Computed values

reaction Al(CH3CH(CH2)CH3)2(Me-amd)* → Al(CH3CH(CH2)CH3)2* + Me-amd* on Al/Cu-terminated η2-CuAl(001) (axes b < c < a), Me-amd: N,N'-dimethylacetamidinate / optB88-vdW//rev-vdW-DF2 (remark: the same calculation in rev-vdW-DF2 missed its lab check; no saddle, as the path falls straight to the products) / energy of the proposed path's top above the adsorbed reactant 0.04 eV / energy of the proposed path's top relative to the gas-phase reactant -2.23 eV
aqueous Si(GeH3)2(OH)-GeH3 + NH2O⁻ reaction (Si–Ge cleavage, SiGe cluster model), plus 3 explicit H2O, etchant conc. 1 M, proceeding associatively / r2SCAN-D4/SMD//B3LYP-D4 (remark: this method missed its lab check; the change with temperature is unreliable; ωB97M-V's barriers for Ge and SiGe are far above those from measured etch rates) / log10 of the Eyring rate per bond in s⁻¹ (80 °C, 1 mol/L of etchant) 6.7
reaction Ir(cyclo[CH2CH2CHCHCH2CHCHCH])(Cp)* → Ir(Cp)* + cyclo[CH2CH2CHCHCH2CHCHCH]* on Ir(100) / harmonic transition-state theory on optB88-vdW//rev-vdW-DF2 (remark: the same calculation in rev-vdW-DF2 missed its lab check on barriers; a much lower path may exist; an earlier saddle may be higher) / log10 of the backward rate constant in s⁻¹ (300 °C, per site at unit coverages) -7.2
clean (110) surface of tungsten, surface W atom (bonded to 10 W, and to Cl of the adsorbate; level with the adsorbate-free surface's top heavy atom; one of 9 alike) beside reacted WOCl4 (split into ClOW (on W) and 3 × Cl (on W)), at a coverage of 0.88/nm² / RPBE ΔSCF on r2SCAN+rVV10 geometries (remark: its lab check passed, but had no case like this; other products may be lower) / core-level W 4f7/2 binding energy (from the Fermi level, calibrated to one measured line) 31.22 eV / core-level W 4f7/2 binding-energy shift (relative to the substrate's own line) -0.18 eV
TiSi2 [P6222, hexagonal], C40-type structure, fully relaxed shear deformation in the (0001)[01-10] system / r²SCAN / strain normal to the plane (at 21% shear strain) -0.7 % / strain normal to the plane (at 23.5% shear strain) -0.7 % / strain normal to the plane (at 24.5% shear strain) -0.6 % / strain normal to the plane (at 25.4% shear strain) -0.7 % / strain normal to the plane (at 26.2% shear strain) -0.7 % / strain normal to the plane (at 28% shear strain) -0.7 %
zinc-blende Si0.5Ge0.5, substitutional Nb on the Si site (Nb(Si)), an ordered alloy, charge 0, spin 1/2, about D2d symmetry, nucleus: Si with 4 Ge at 2.40 Å, 3.95 Å from the atom with the most spin, mean of 4 alike / DD-PBE0 on HSE06 geometries / net spin on the atom (in its Voronoi cell) -0.002 electrons
SiF3 adsorbed on Si-terminated TaSi2(10-12) precovered with 3.9 Cl per nm², 1.53 nm² cell / rev-vdW-DF2 / net Bader charge on the adsorbate -0.35 e / work function change on adsorption 0.22 eV / highest harmonic wavenumber of the adsorbate 887 cm-1
Ru at the Σ5 (001) twist grain boundary in bcc Mo, substituting for Mo, 2.01 solute atoms per nm² / r²SCAN / shortest Ru-Mo distance 2.46 Å / Bader charge of the Ru solute -0.88 e / expansion normal to the boundary, relative to the clean one -0.04 Å
MgO [Fm-3m, cubic], Ga–vacancy defect pair (Ga(Mg)–V(Mg)), q = +2, S = 3/2, approximately C_2v symmetry / DD-PBE0 on HSE06 geometries / net spin on all the Ga atoms 0.00 electrons / net spin on all the Mg atoms -0.05 electrons / net spin on all the O atoms 3.05 electrons
alpha-Al2O3 [R-3c], C on O's site next to Y on Al's site, charge +3, spin 1/2, about C1 symmetry, nucleus: O with 1 C at 1.41 Å, 2 Al at 1.91 to 2.11 Å and 1 Y at 2.39 Å, 1.41 Å from the atom with the most spin / PBEsol on HSE06 geometries / isotropic ¹⁷O hyperfine coupling a -2.92 MHz / axial ¹⁷O hyperfine coupling b (A∥ = a + 2b) -12.9 MHz / quadrupole coupling eQVzz/h of ¹⁷O -7.40 MHz / net spin on the atom (in its Voronoi cell) 0.074 electrons
4H-SiC [P63mc], S on C's site next to a vacancy of Si, 4H polytype, charge -1, spin 1/2, on the hexagonal site of C and the quasi-cubic site of Si, about C1 symmetry, nucleus: Si with 4 C at 1.84 to 1.91 Å, 1.84 Å from the atom with the most spin / PBEsol on HSE06 geometries / net spin on the atom (in its Voronoi cell) 0.007 electrons
amorphous Ga-Zn-O with Ga:Zn = 2:1, O atom (neighbours Ga at 1.80 Å (which has 4 O), Ga at 1.81 Å (4 O), Zn at 1.94 Å (4 O); 2.79 Å from the defect) at an O vacancy (charge +2; the missing O was bonded to 2 Ga and 1 Zn; nearest metals Zn at 2.2 Å, Ga at 2.7 Å, Ga at 3.3 Å, Ga at 3.5 Å and Zn at 3.5 Å) / HSE06 on r2SCAN geometries (remark: such values missed their lab check; a learned potential made the glass) / quadrupole coupling C_Q of ¹⁷O 5.11 MHz / field-gradient asymmetry η 0.43
F interstitial in amorphous Ga-Zn-O (Ga:Zn = 1:2), charge: -1, species: fluoride, F neighbors: Ga 1.92 Å, Zn 2.25 Å, Zn 2.31 Å / r²SCAN (remark: a learned potential made the glass) / highest harmonic wavenumber of the defect's atoms, with the host held 398 cm-1 / Bader charge of that F -0.80 e
reaction of In(OH)F(H2O)–NHIn(OH)2(H2O) (model compound for InN) with HF and the H3O⁺ ion that cleaves the In–N linkage in water, route starting with metal binding of the new group, in 1 M pre-associated etchant with 3 extra explicit solvent waters / PBE0-D3(BJ)/SMD//B3LYP-D4 (remark: this method missed its lab check; the change with temperature is unreliable; the metal has fewer neighbors than in many solids, so may react far more easily than its film; the metal may hold too few waters; ωB97M-V's barriers on metals are below measured ones; forms with a further bridge, which can be much lower, were left out) / log10 of the Eyring rate per bond in s⁻¹ (80 °C, 1 mol/L of preassociated etchant) 0.2
InGaZnO4 (amorphous, surface OH: 6.9 nm⁻²), band of the O-H stretch of hydrogen-bonded OH bonded to Ga and In (one mode per cell) at the reacting site after the step O-H* + HfCl4 → O-HfCl3* + HCl, 1.2 nm² surface cell / r2SCAN+rVV10 (remark: one small patch, and a learned potential made the glass; the product may have lower forms) / mean length of the stretching bonds 0.989 Å / Cartesian force constant between the bond's two atoms (along the bond) 37.4 eV/Å² / hydrogen-bond length from H to O 1.74 Å
the reaction CH2CH* → CH2* + CH* on Al-terminated D023-ZrAl3(110) / harmonic transition-state theory on optB88-vdW//rev-vdW-DF2 (remark: the same calculation in rev-vdW-DF2 missed its lab check on barriers) / log10 of the forward rate constant in s⁻¹ (200 °C) 1.3 / log10 of the forward rate constant in s⁻¹ (300 °C) 3.3 / log10 of the forward rate constant in s⁻¹ (400 °C) 4.7 / log10 of the backward rate constant in s⁻¹ (300 °C, per site at unit coverages) -2.2
hydrogen interstitial (H_i) in a-In-Mg-Zn-O with In:Mg:Zn = 3:1:2 / DD-PBE0 (remark: a learned potential made the glass; not checked against measurements) / standard deviation over sites of the transition level (+1/-1, counting only the hydride at -1) 0.25 eV
Nb_W in WSi2(112) (tetragonal, Si-terminated, site depth 5.1 Å) / rev-vdW-DF2 (remark: this method missed its lab check on pure metals) / substitution energy (Nb taken from solid Nb, W returned to solid W) -0.33 eV
gaseous GeMe2(NMe2), name: (dimethylamido)dimethylgermanium / binary-encounter-Bethe (BEB) theory on G0W0 levels//ωB97X-D3(BJ) (remark: not checked against measurements) / total electron-impact ionization cross section at 8 eV 0.192 Å² / total electron-impact ionization cross section at 10 eV 0.732 Å² / total electron-impact ionization cross section at 12 eV 1.59 Å² / total electron-impact ionization cross section at 15 eV 3.48 Å² / total electron-impact ionization cross section at 20 eV 7.92 Å² / total electron-impact ionization cross section at 30 eV 14.1 Å²
wurtzite GaN, Be–F defect pair (Be(Ga)–F(i)), charge -1, spin 1/2, about Cs symmetry, nucleus: N with 4 Ga at 1.92 to 1.97 Å, 2.75 Å from the atom with the most spin, mean of 2 alike / HSE / net p spin on the atom (in its PAW sphere) 0.012 electrons
an extra Pt atom in amorphous Ru50Zr50, relaxed from the largest voids, mean over sites / r²SCAN (remark: this method missed its lab check; a learned potential made the glass; single hops understate the barrier to diffusion) / barrier of the easiest single hop 1.26 eV
reaction 5 Ti(N(CH3)2)4(g) + 3 SiH3N(CH3)2(g) → Ti5Si3(s) + 23 CH3NCH2(g) + 16 H2(g) / ωB97M-V with measured sublimation enthalpies and rev-vdW-DF2's formation energy of the solid (remark: this method missed its lab check) / reaction enthalpy at 298 K 24.29 eV
t-phase Hf0.5Zr0.5O2 (space group P42/nmc) with 6.25 cation% Zn and 6.25 cation% W, fully relaxed, single Hf14Zr14Zn2W2O64 SQS / HSE06 on r2SCAN+rVV10 geometries (remark: not checked against measurements) / calculated band gap (counting any defect levels) 4.29 eV
B on Si's site near the interface of SiO2 on Si(001) (model 3), depth in Si = 3.5 Å, relative to interface 1 / TASK (remark: one site in one model; shallow levels aren't counted) / stable charge across the gap of Si -1 e
OH-terminated α-cristobalite SiO2(101) with 4.9 OH nm⁻² as single silanols, reaction O-SiHCl(OH)* + H2O → O-SiH(OH)2* + HCl (co-reactant's ligand exchange; following O-H* + SiHCl3 → O-SiHCl2* + HCl and then O-SiHCl2* + H2O → O-SiHCl(OH)* + HCl; the grafted Si is bonded to one O of the surface), cell area 1.63 nm² / HSE06-D3(BJ)//r2SCAN+rVV10 with a ωB97M-V cluster correction (remark: not checked against measurements) / adsorption energy before reaction (negative if bound) -0.75 eV / reaction energy (from the separated reactants to the separated products) -0.03 eV / reaction energy (from the separated reactants to the adsorbed products, before desorption) -0.43 eV / desorption energy of the gaseous product 0.40 eV
amorphous-phase Ga2O3, O atom (bonded to 3 Ga at 1.81 to 2.09 Å), non-defective cell, melt-quench realization 5 / LAK on r2SCAN geometries (remark: such values missed their lab check; a learned potential made the glass; the sign means little, as η is near 1) / quadrupole coupling C_Q of ¹⁷O -4.77 MHz
polar orthorhombic (Pca21) ZrO2 with Nd on 6.25% of the cation sites and compensating vacancies on 1.56% of the O sites, (111) film at 0% biaxial strain, one quasi-random Zr30Nd2O63 cell, uniform polarization reversal through the tetragonal structure / LDA (remark: the same calculation in r2SCAN+rVV10 missed its lab check; real films switch at far lower fields) / intrinsic coercive field from the path's steepest slope (forward) 9.8 MV/cm / intrinsic coercive field from the path's steepest slope (backward) 12.0 MV/cm
C [Fd-3m, cubic], N–Si defect pair (N(C)–Si(C)), charge -1, Cs symmetry, local vibrational mode: the highest of 2 / PBEsol at r2SCAN's lattice / harmonic wavenumber 1443 cm-1
bare Re(0001), ordered monolayer of the amine C18H39N (R-NH2 → RNH2*, R = octadecyl), 3.81 molecules per nm², 1 per cell / BEEF-vdW on rev-vdW-DF2 geometries (remark: this kind of calculation missed its lab check; such changes were mostly too negative) / change in work function on coating -2.61 eV
HfO2 [Pca21, orthorhombic], C–La defect pair (C(O)–La(Hf)), charge 0, spin 1/2, on the O site with 4 Hf at a mean 2.18 Å, about C1 symmetry, nucleus: Hf with 7 O at 1.99 to 2.61 Å and 1 C at 2.14 Å, 2.14 Å from the atom with the most spin / DD-PBE0 on HSE06 geometries (remark: the electron may be partly the host's own; the isotropic part lacks core polarization) / isotropic ¹⁷⁷Hf hyperfine coupling a -17.1 MHz / axial ¹⁷⁷Hf hyperfine coupling b (A∥ = a + 2b) 1.01 MHz
amorphous In-Ga-Zn oxide (In:Ga:Zn = 3:1:1), In atom (bonded to 6 O; 3.57 Å from the defect) at an O vacancy holding one H (charge +1; as H on metal; the missing O was bonded to 2 In, 1 Ga and 1 Zn; nearest metals Ga at 1.7 Å, In at 2.2 Å, In at 2.3 Å, Zn at 2.7 Å and Ga at 3.2 Å) / r²SCAN (remark: such values missed their lab check, which had only other elements; a learned potential made the glass; includes a lasting rearrangement of the glass; the sign means little, as η is near 1) / quadrupole coupling C_Q of ¹¹⁵In -288 MHz / field-gradient asymmetry η 0.91
rock salt Zn0.67Mg0.33O with Sr on 16.7% of the cation sites, stress-free, one quasi-random Zn24Mg16Sr8O48 cell / r²SCAN (remark: the same calculation in r2SCAN+rVV10 missed its lab check) / energy relative to the wurtzite phase 73.3 meV per formula unit